the reaction Rh(acac)(cod)* → Rh(cyclo[CH2CH2CHCHCH2CHCHCH])(acac)* + H* on Rh(111) precovered with 5.1 O per nm², 1.57 nm² cell, acac: acetylacetonate, cod: 1,5-cyclooctadiene
functional: harmonic transition-state theory on r²SCAN+rVV10//rev-vdW-DF2
remark: the same calculation in rev-vdW-DF2 missed its lab check on clean surfaces' barriers; the slab's lower magnetic state isn't used; may be too fast, as any rise to the separated fragments isn't counted
200 °C forward rate constant, log10(k/s⁻¹): 5.2
300 °C forward rate constant, log10(k/s⁻¹): 6.5
400 °C forward rate constant, log10(k/s⁻¹): 7.4

Ni(CH₃C(O)CHC(CH₂)O)* → Ni* + CH₃C(O)CHC(CH₂)O* on the Al-terminated Ni₂Al₃(101̄1) surface
functional: harmonic transition-state theory on RPBE//rev-vdW-DF2
remark: the saddle is mainly another motion than the bond's breaking
200 °C forward rate constant, log10(k/s⁻¹): 8.0
300 °C forward rate constant, log10(k/s⁻¹): 9.1
400 °C forward rate constant, log10(k/s⁻¹): 9.9
log10 of the reverse rate constant in s⁻¹ at 300 °C, per site at unit coverages: 3.4

the reaction Al(CH3CH(CH2)CH3)2(acac)* → Al(CH3CH(CH2)CH3)2* + acac* on Al/Ru-terminated RuAl(110), acac: acetylacetonate
functional: harmonic transition-state theory on RPBE//rev-vdW-DF2
remark: the barrier may be too low, as DFT didn't follow the whole path; DFT didn't follow the whole path; the reactant is unbound in this method, so this means little
200 °C forward rate constant, log10(k/s⁻¹): 3.9
300 °C forward rate constant, log10(k/s⁻¹): 5.7
400 °C forward rate constant, log10(k/s⁻¹): 6.9

reaction Ir(CH2CHCHCH2)(Cp)* → Ir(Cp)* + CH2CHCHCH2* on Ir(211) precovered with 7.7 NH per nm², slab cell with a surface area of 1.82 nm²
functional: harmonic transition-state theory on r²SCAN+rVV10//rev-vdW-DF2
remark: the same calculation in rev-vdW-DF2 missed its lab check on clean surfaces' barriers; the barrier may be too high, as the path starts above the reactants' lowest state; may be too fast, as any rise to the separated fragments isn't counted
200 °C forward rate constant, log10(k/s⁻¹): 10.2
300 °C forward rate constant, log10(k/s⁻¹): 10.6
400 °C forward rate constant, log10(k/s⁻¹): 11.0

formation of cyclo[CCCH₂CHCCHCH₂CH]* and H* from cyclo[CCHCH₂CHCCHCH₂CH]* on the Pt(111) facet
functional: harmonic transition-state theory on optB88-vdW//rev-vdW-DF2
remark: the same calculation in rev-vdW-DF2 missed its lab check on barriers
200 °C forward rate constant, log10(k/s⁻¹): 2.4
300 °C forward rate constant, log10(k/s⁻¹): 4.4
400 °C forward rate constant, log10(k/s⁻¹): 5.7
log10 of the reverse rate constant in s⁻¹ at 300 °C, per site at unit coverages: 5.7

H loss from Si₃H₈* to give SiH₃SiH₂SiH₂* and H* on the Si-terminated (101̄2) facet of NbSi₂ already carrying 9.1 Cl adatoms per nm², slab cell with a surface area of 1.53 nm²
functional: harmonic transition-state theory on optB88-vdW//rev-vdW-DF2
remark: the same calculation in rev-vdW-DF2 missed its lab check on clean surfaces' barriers; the surface itself rearranges; an adsorbed state may be short-lived; it may split as it lands; the layer has a lower arrangement that the search missed; the layer rearranges into a higher form than its reference, and a lower one may exist; the search may have missed a lower arrangement of the layer; may include a further rebuilding of the surface; the barrier may be far too high, as the top wasn't joined to the reactant; getting through the layer probably has a higher barrier; no saddle, as the path falls straight to the products; further bonds break past the saddle
200 °C forward rate constant, log10(k/s⁻¹): -0.2
300 °C forward rate constant, log10(k/s⁻¹): 1.5
400 °C forward rate constant, log10(k/s⁻¹): 2.7

SiH₃N(CH₃)₂(a) → N(CH₃)₂(a) + SiH₃(a) on the molybdenum (111) surface
functional: harmonic transition-state theory on rev-vdW-DF2
remark: this method missed its lab check on barriers; it probably has a faster way to split; no saddle was found on the path
200 °C forward rate constant, log10(k/s⁻¹): 10.4
300 °C forward rate constant, log10(k/s⁻¹): 10.9
400 °C forward rate constant, log10(k/s⁻¹): 11.2
log10 of the reverse rate constant in s⁻¹ at 300 °C, per site at unit coverages: -1.7
log10 of the reaction probability per incident gas molecule at 300 °C: 0.0

reaction Ni(CH2CHCH2)(Cp)* → Ni(Cp)* + CH2CHCH2* on Ni-terminated δ-Ni2Si(100) (axes b < a < c) precovered with 5.7 CH3 per nm², slab cell with a surface area of 1.05 nm²
functional: harmonic transition-state theory on optB88-vdW//rev-vdW-DF2
remark: the same calculation in rev-vdW-DF2 missed its lab check on clean surfaces' barriers; the layer rearranges into a higher form than its reference, and a lower one may exist; may be too fast, as any rise to the separated fragments isn't counted
200 °C forward rate constant, log10(k/s⁻¹): 0.0
300 °C forward rate constant, log10(k/s⁻¹): 2.2
400 °C forward rate constant, log10(k/s⁻¹): 3.7
log10 of the reactive sticking coefficient at 300 °C, neglecting site blocking by the layer: -8.1

reaction RhCl(CO)* → RhCl* + CO* on Si-terminated MnP-type RhSi(011) (b < a < c) with 15.2 Si per nm² preadsorbed, slab cell with a surface area of 1.58 nm²
functional: harmonic transition-state theory on RPBE//rev-vdW-DF2
remark: an adsorbed state may be short-lived; the barrier may be too high, as the path starts above the reactants' lowest state
200 °C forward rate constant, log10(k/s⁻¹): 0.1
300 °C forward rate constant, log10(k/s⁻¹): 2.4
400 °C forward rate constant, log10(k/s⁻¹): 4.0

MoI₄* → MoI₃* + I* on Mo₃Si(110), Si-terminated, 3.7 N(CH₃)₂ nm⁻² precoverage, slab cell with a surface area of 1.35 nm²
functional: harmonic transition-state theory on RPBE//rev-vdW-DF2
remark: the layer rearranges into a higher form than its reference, and a lower one may exist; the barrier may be too high, as the path starts above the reactants' lowest state; the search may have missed a lower arrangement of the layer; may be too fast, as any rise to the separated fragments isn't counted; the reactant is unbound in this method, so this means little
200 °C forward rate constant, log10(k/s⁻¹): -1.2
300 °C forward rate constant, log10(k/s⁻¹): 1.2
400 °C forward rate constant, log10(k/s⁻¹): 2.9

CH₃OH* dissociation into CH₃* and OH* on Ru(101̄5) with 5.9 preadsorbed C₂H₅ per nm², slab cell with a surface area of 1.35 nm²
functional: harmonic transition-state theory on RPBE//rev-vdW-DF2
remark: the layer has a lower arrangement that the search missed; the search may have missed a lower arrangement of the layer; the reactant is unbound in this method, so this means little
200 °C forward rate constant, log10(k/s⁻¹): -6.0
300 °C forward rate constant, log10(k/s⁻¹): -2.7
400 °C forward rate constant, log10(k/s⁻¹): -0.4

reaction Al(C2H5)2(acac)* → Al(C2H5)2* + acac* on Al/Cu-terminated θ-CuAl2(101), acac: acetylacetonate
functional: harmonic transition-state theory on r²SCAN+rVV10//rev-vdW-DF2
remark: the same calculation in rev-vdW-DF2 missed its lab check on barriers; the barrier may be far too high, as the path may not begin at the reactant's lowest pose; DFT didn't follow the whole path
200 °C forward rate constant, log10(k/s⁻¹): 5.3
300 °C forward rate constant, log10(k/s⁻¹): 6.9
400 °C forward rate constant, log10(k/s⁻¹): 7.9
log10 of the reverse rate constant in s⁻¹ at 300 °C, per site at unit coverages: 6.6
log10 of the reaction probability per incident gas molecule at 300 °C: -1.6

AlH(CH₃)₂* → AlH(CH₃)* + CH₃* on CH₃-precovered (7.8 nm⁻²) Al/Ir-terminated IrAl(110), slab cell with a surface area of 1.02 nm²
functional: harmonic transition-state theory on r²SCAN+rVV10//rev-vdW-DF2
remark: the same calculation in rev-vdW-DF2 missed its lab check on clean surfaces' barriers; an adsorbed state may be short-lived; the saddle has no imaginary mode on a rigid slab; the surface itself rearranges; the layer rearranges into a higher form than its reference, and a lower one may exist
200 °C forward rate constant, log10(k/s⁻¹): -8.4
300 °C forward rate constant, log10(k/s⁻¹): -5.2
400 °C forward rate constant, log10(k/s⁻¹): -2.9

reaction TiF4* → TiF3* + F* on Al-terminated γ-TiAl(110) precovered with 17.5 Al per nm², slab cell with a surface area of 1.37 nm²
functional: harmonic transition-state theory on rev-vdW-DF2
remark: this method missed its lab check on clean surfaces' barriers; the saddle has no imaginary mode on a rigid slab; may be too fast, as any rise to the separated fragments isn't counted
200 °C forward rate constant, log10(k/s⁻¹): 6.0
300 °C forward rate constant, log10(k/s⁻¹): 7.3
400 °C forward rate constant, log10(k/s⁻¹): 8.3
log10 of the reaction probability per incident gas molecule at 300 °C: 0.0

the reaction ZrCpCl3* + AlH2* → ZrCpCl2* + AlH2Cl* on Al-terminated D023-ZrAl3(110)
functional: harmonic transition-state theory on RPBE//rev-vdW-DF2
remark: the barrier may be too low, as DFT didn't follow the whole path
log10 of the forward rate constant in site⁻¹ s⁻¹ at 200 °C and unit coverages: 9.8
log10 of the forward rate constant in site⁻¹ s⁻¹ at 300 °C and unit coverages: 10.2
log10 of the forward rate constant in site⁻¹ s⁻¹ at 400 °C and unit coverages: 10.6
log10 of the reverse rate constant in s⁻¹ at 300 °C, per site at unit coverages: 3.0

reaction Co(Me-amd)2* + H* → Co(Me-amd)* + HMe-amd* on Co(0001), HMe-amd: N,N'-dimethylacetamidine, Me-amd: N,N'-dimethylacetamidinate
functional: harmonic transition-state theory on r²SCAN+rVV10//rev-vdW-DF2
remark: the same calculation in rev-vdW-DF2 missed its lab check on barriers; its magnetic state may differ from rev-vdW-DF2's
log10 of the forward rate constant in site⁻¹ s⁻¹ at 200 °C and unit coverages: -3.4
log10 of the forward rate constant in site⁻¹ s⁻¹ at 300 °C and unit coverages: -0.2
log10 of the forward rate constant in site⁻¹ s⁻¹ at 400 °C and unit coverages: 2.1
log10 of the reverse rate constant in s⁻¹ at 300 °C, per site at unit coverages: 2.0

reaction NiCp(NO)* → Ni(Cp)* + NO* on Al/Ni-terminated NiAl(110) precovered with 2.1 CH3CH(CH2)CH3 per nm², slab cell with a surface area of 0.94 nm²
functional: harmonic transition-state theory on r²SCAN+rVV10//rev-vdW-DF2
remark: the same calculation in rev-vdW-DF2 missed its lab check on clean surfaces' barriers; may be too fast, as any rise to the separated fragments isn't counted
200 °C forward rate constant, log10(k/s⁻¹): 3.7
300 °C forward rate constant, log10(k/s⁻¹): 5.4
400 °C forward rate constant, log10(k/s⁻¹): 6.6
log10 of the reactive sticking coefficient at 300 °C, neglecting site blocking by the layer: 0.0

H transfer to the surface (H₂O* → OH* + H*) on the Si-terminated (112) slab of tetragonal WSi₂ with a preadsorbed O layer of 14.5 atoms nm⁻², slab cell with a surface area of 1.24 nm²
functional: harmonic transition-state theory on optB88-vdW//rev-vdW-DF2
remark: the same calculation in rev-vdW-DF2 missed its lab check on clean surfaces' barriers; the surface itself rearranges; the layer rearranges into a higher form than its reference, and a lower one may exist; the layer has a lower arrangement that the search missed; may include a further rebuilding of the surface; only an estimate, as no saddle converged
200 °C forward rate constant, log10(k/s⁻¹): -1.8
300 °C forward rate constant, log10(k/s⁻¹): 0.9
400 °C forward rate constant, log10(k/s⁻¹): 2.8

elementary step NiCl₂* → NiCl* + Cl* on NiSi(111) (Ni/Si termination, Si precoverage 2.6 nm⁻²), slab cell with a surface area of 1.16 nm²
functional: harmonic transition-state theory on rev-vdW-DF2
remark: this method missed its lab check on clean surfaces' barriers; it may split as it lands
200 °C forward rate constant, log10(k/s⁻¹): 10.1
300 °C forward rate constant, log10(k/s⁻¹): 10.5
400 °C forward rate constant, log10(k/s⁻¹): 10.8

reaction Ti(N(CH3)2)2Cl2* → Ti(CH3NCH2)(N(CH3)2)Cl2* + H* on Si-terminated C54-TiSi2(111) precovered with 8.8 Si per nm², slab cell with a surface area of 1.36 nm²
functional: harmonic transition-state theory on rev-vdW-DF2
remark: this method missed its lab check on clean surfaces' barriers; may be too fast, as any rise to the separated fragments isn't counted
200 °C forward rate constant, log10(k/s⁻¹): 5.0
300 °C forward rate constant, log10(k/s⁻¹): 6.5
400 °C forward rate constant, log10(k/s⁻¹): 7.6
log10 of the reaction probability per incident gas molecule at 300 °C: -5.8

CCCC(CF₂)O* → CCCC(CF)O* + F* step on a η2-CuAl(001) slab with Al/Cu termination, Miller indices referred to axes b < c < a
functional: harmonic transition-state theory on RPBE//rev-vdW-DF2
remark: the saddle has no imaginary mode on a rigid slab; the saddle is mainly another motion than the bond's breaking
200 °C forward rate constant, log10(k/s⁻¹): 9.0
300 °C forward rate constant, log10(k/s⁻¹): 9.6
400 °C forward rate constant, log10(k/s⁻¹): 10.0

reaction CoCp(CO)2* → Co(cyclo[CCHCHCHCH])(CO)2* + H* on Co/Si-terminated CoSi(100) precovered with 6.4 Cl per nm², slab cell with a surface area of 1.56 nm²
functional: harmonic transition-state theory on rev-vdW-DF2
remark: this method missed its lab check on clean surfaces' barriers; the surface itself rearranges; the layer rearranges into a higher form than its reference, and a lower one may exist; may be too fast, as any rise to the separated fragments isn't counted
200 °C forward rate constant, log10(k/s⁻¹): 5.9
300 °C forward rate constant, log10(k/s⁻¹): 7.1
400 °C forward rate constant, log10(k/s⁻¹): 8.0

reaction Co(acac)2* + H* → Co(acac)* + Hacac* on Si-terminated CoSi2(111) precovered with 8.1 H per nm², 1.49 nm² cell, Hacac: acetylacetone (enol), acac: acetylacetonate
functional: harmonic transition-state theory on optB88-vdW//rev-vdW-DF2
remark: the same calculation in rev-vdW-DF2 missed its lab check on clean surfaces' barriers; the layer has a lower arrangement that the search missed; the barrier may be too high, as the path starts above the reactants' lowest state; DFT didn't follow the whole path; may be too fast, as any rise to the separated fragments isn't counted
log10 of the forward rate constant in site⁻¹ s⁻¹ at 200 °C and unit coverages: 0.9
log10 of the forward rate constant in site⁻¹ s⁻¹ at 300 °C and unit coverages: 3.3
log10 of the forward rate constant in site⁻¹ s⁻¹ at 400 °C and unit coverages: 5.0

scission of surface-bound Hf(HCl)(NH)Cl₂ into surface-bound Hf(NH)Cl₂ and HCl on the Hf/N termination of HfN(100)
functional: harmonic transition-state theory on rev-vdW-DF2
remark: this method missed its lab check on barriers; freeing the products takes more than this barrier; a reactant or product has no intact minimum; further bonds break past the saddle
200 °C forward rate constant, log10(k/s⁻¹): 11.1
300 °C forward rate constant, log10(k/s⁻¹): 11.4
400 °C forward rate constant, log10(k/s⁻¹): 11.6

reaction SiCl4* → SiCl3* + Cl* on Si-terminated IrSi(011) (axes b < a < c) precovered with 7.6 Cl per nm², slab cell with a surface area of 1.57 nm²
functional: harmonic transition-state theory on RPBE//rev-vdW-DF2
remark: the barrier may be too high, as the path starts above the reactants' lowest state; the layer rearranges into a higher form than its reference, and a lower one may exist; may be too fast, as any rise to the separated fragments isn't counted; the reactant is unbound in this method, so this means little
200 °C forward rate constant, log10(k/s⁻¹): -30.1
300 °C forward rate constant, log10(k/s⁻¹): -22.8
400 °C forward rate constant, log10(k/s⁻¹): -17.6